{"formula": "Pt2Ni3Cu5", "sg": "P-6m2", "xc": "DFT-PBEsol", "formation enthalpy [eV atom⁻¹]": 0.0}
{"formula": "AgPtRu2(11-20) surface", "sg": "No. 160", "case": "thickness t = 5.4 Å", "xc": "r2SCAN+SOC", "D(E) averaged from about 0.2 eV below to about 0.2 eV above EF [states/eV per atom]": 1.102}
{"formula": "CdGeN2", "sg": "I-42d", "xc": "PET-OMat-S (machine-learned potential)", "average volume per atom [Å3/atom]": 14}
{"formula": "LaO2TeY", "sg": "No. 107", "xc": "DFT-PBEsol", "C44 [GPa]": 18.83, "Poisson's ratio (Voigt–Reuss–Hill average)": 0.303, "isotropic aggregate VP [km s⁻¹]": 4.462, "S-wave velocity of the polycrystalline material [km s⁻¹]": 2.373, "elastic-constant Debye temperature TD [K]": 290.3}
{"formula": "Ti2MoGe6", "sg": "C222", "case": "(001) surface, 20.1 Å film", "xc": "DFT-HSE06", "D(E) averaged from about 0.2 eV below to about 0.2 eV above EF [states/eV per atom]": 0.462}
{"formula": "AgCrSrTe3(010) surface", "sg": "No. 11", "case": "thickness t = 6.3 Å", "xc": "DFT-r2SCAN", "E_surf [J/m^2]": 0.6}
{"formula": "plutonium dodecaboride (PuB12)", "sg": "No. 225", "case": "(001) facet, thickness t = 7.4 Å", "xc": "DFT-HSE06", "remark": "doubtful: it includes the strain energy of another functional's geometry", "E_surf [J/m^2]": 4.3}
{"formula": "Ru3Ta(0001) surface", "sg": "No. 194", "case": "thickness t = 4.3 Å", "xc": "DFT-r2SCAN", "D(E) averaged from about 0.2 eV below to about 0.2 eV above EF [states/eV per atom]": 1.152}
{"formula": "Nb8Ta(100) surface", "sg": "No. 139", "case": "thickness t = 19.6 Å", "xc": "DFT-HSE06", "electron work function [eV]": 3.5}
{"formula": "Ir3Mg2Ta2", "sg": "No. 166", "case": "Ru_Ir defect (11-fold site), on 1 of 12 sublattice sites", "xc": "r2SCAN-L", "D(E) averaged from about 0.4 eV below to about 0.4 eV above EF [states/eV per atom]": 0.385}
{"formula": "CrMo4V8(001) surface", "sg": "No. 12", "case": "thickness t = 9.1 Å", "xc": "DFT-HSE06", "remark": "doubtful: it includes the strain energy of another functional's geometry", "E_surf [J/m^2]": 3.2}
{"formula": "Al2HgSe2", "sg": "No. 12", "xc": "DFT-PBEsol", "K0 [GPa]": 20}
{"formula": "A15 GeMo3", "xc": "DFT-r2SCAN", "D(E) averaged from about 0.4 eV below to about 0.4 eV above EF [states/eV per atom]": 0.483}
{"formula": "Ca3Ni7B2", "sg": "C2/m", "case": "Ag substituting for Ni (12-fold site), 1 in 21", "xc": "N12", "remark": "doubtful: it includes the strain energy of another functional's geometry", "substitution energy E_sub [eV]": 1.2}
{"formula": "AsCsPb(010) surface", "sg": "No. 160", "case": "thickness t = 10.9 Å", "xc": "r2SCAN+rVV10", "EA [eV]": 2.5}
{"formula": "Cd3S3Te2Zn2", "sg": "No. 8", "xc": "evGW0@r2SCAN", "theoretical largest energy gap near the Fermi level [eV]": 1.543, "theoretical E_LUMO − E_HOMO [eV]": 1.543}
{"formula": "zinc metasilicate (ZnSiO3)", "sg": "No. 72", "case": "Mo_Si defect, on 1 of 8 sublattice sites", "xc": "MS-PBEl", "theoretical largest energy gap near the Fermi level [eV]": 2.398, "theoretical E_LUMO − E_HOMO [eV]": 1.277}
{"formula": "Mo4Nb3W", "sg": "No. 123", "case": "Bi_W defect, on 1 of 4 sublattice sites", "xc": "DFT-HSE06", "D(E) averaged from about 0.4 eV below to about 0.4 eV above EF [states/eV per atom]": 0.552}
{"formula": "AsNV3", "sg": "No. 63", "case": "O_N defect, on 1 of 6 sublattice sites", "xc": "DFT (LDA)", "remark": "doubtful: it includes the strain energy of another functional's geometry", "substitution energy E_sub [eV]": -0.7}
{"formula": "Al4Co7IrTa4", "sg": "No. 227", "case": "far configuration", "xc": "DFT-HSE06", "D(E) averaged from about 0.4 eV below to about 0.4 eV above EF [states/eV per atom]": 0.132, "spin polarization near EF [%]": 90.10, "net spin magnetic moment per cell [Bohr magnetons]": 16, "largest local spin magnetic moment μ_spin [Bohr magnetons]": 1.501}
{"formula": "Pb4Se2SnTe3", "sg": "No. 12", "case": "I_Te defect (site 2 of 2), on 1 of 9 sublattice sites", "xc": "DFT-PBEsol", "theoretical E_LUMO − E_HOMO [eV]": 0.000}
{"formula": "Mo2Nb2Zr", "case": "thin film exposing the (001) face, thickness: approx. 9 Å, indexing: ordered cell, substitution: Cr for outermost Mo", "xc": "DFT-HSE06", "D(E) averaged from about 0.2 eV below to about 0.2 eV above EF [states/eV per atom]": 0.588, "spin polarization near EF [%]": -13.63, "largest local spin magnetic moment μ_spin [Bohr magnetons]": 3.672}
{"formula": "V4N5", "sg": "I4/m", "xc": "PET-MAD-S 1.6 (machine-learned potential)", "C44 [GPa]": 162.1, "highest zone-center phonon frequency of the computed cell [1/cm]": 680.5, "Poisson's ratio (Voigt–Reuss–Hill average)": 0.252, "isotropic aggregate VP [km s⁻¹]": 9.300, "S-wave velocity of the polycrystalline material [km s⁻¹]": 5.358, "elastic-constant Debye temperature TD [K]": 851.1}
{"formula": "Cu2NiTi", "case": "thin film exposing the (010) face, thickness: approx. 8 Å, indexing: ordered cell, substitution: Pt for outermost Cu", "xc": "DFT-PBEsol", "remark": "doubtful: the cells may differ in a second way, such as a distortion that only some of them made, so their differences needn't come from the stated change", "electron work function [eV]": 4.8}
{"formula": "RbSc5SeTe7", "sg": "No. 8", "xc": "DFT-PBEsol", "energy of mixing ΔE_mix (reference states: RbSc5Te8 and RbSc5Se8, both in space group C2/m) [meV atom⁻¹]": -2.932}
{"formula": "GaMo4Se8", "sg": "No. 119", "case": "S_Se defect (3-fold site), on 1 of 16 sublattice sites", "xc": "DFT-r2SCAN", "remark": "doubtful: the cells may differ in a second way, such as a distortion that only some of them made, so their differences needn't come from the stated change", "D(E) averaged from about 0.4 eV below to about 0.4 eV above EF [states/eV per atom]": 0.280, "spin polarization near EF [%]": -15.93, "net spin magnetic moment per cell [Bohr magnetons]": 2, "largest local spin magnetic moment μ_spin [Bohr magnetons]": 0.218}
{"formula": "NSr3Zn", "sg": "No. 166", "case": "Ni_Zn defect, on 1 of 7 sublattice sites", "xc": "HSEsol", "D(E) averaged from about 0.4 eV below to about 0.4 eV above EF [states/eV per atom]": 0.537}
{"formula": "CeAl2Ge2", "sg": "P-3m1", "case": "(10-11) surface, 9.7 Å film", "xc": "DFT (LDA)", "theoretical band gap [eV]": 0.0}
{"formula": "Mg3Zr4", "sg": "No. 139", "xc": "DFT (LDA)", "remark": "doubtful: it includes the strain energy of another functional's geometry", "formation enthalpy [eV atom⁻¹]": 0.0}
{"formula": "ditantalum silicide (Ta2Si)", "sg": "No. 62", "case": "(100) facet, thickness t = 16.8 Å", "xc": "DFT-PBEsol", "E_surf [J/m^2]": 3.5}
{"formula": "S2Se4Zr3", "sg": "No. 12", "case": "nanosheet, layer count 2", "xc": "r2SCAN+D3(BJ)", "EA [eV]": 5.2}
{"formula": "cubic double perovskite strontium aluminum tantalate", "case": "S_O defect, x_S = 8.33%", "xc": "DFT-HSE06", "theoretical largest energy gap near the Fermi level [eV]": 4.103, "theoretical E_LUMO − E_HOMO [eV]": 4.103}